Simulation summary

## monoclinic HfO2 (P21/c, No. 14), H_i–F_O pair, on O bonded to 3 Hf at 2.08 Å on average, magnetization 1 μB per cell at charge +1 and 0 μB per cell at charge 0, not the lowest-energy form at charge +1
HISS results
remark: one charge is never the lowest (negative U); one vibration describes it poorly; such barriers missed their lab check, and real ones can be far lower
electron capture barrier Eb (classical, CCD, initial charge state q = +1): 0.29 eV
ΔEb for e⁻ capture (Marcus), initial charge state +1: 0.32 eV